Within r²SCAN, a N dopant on an O site paired with a Li interstitial (N_O–Li_i) in α-quartz SiO2 [P3_221] (in the q = 0 charge state) (remark: such values missed their lab check) is found to have an initial-state chemical shift of the oxygen 1s binding energy for one atom 3.6 Å from the centre of the defect, referenced to the perfect lattice of -0.46 eV and an initial-state chemical shift of the oxygen 1s binding energy for one atom 3.8 Å from the centre of the defect, referenced to the perfect lattice of 0.17 eV.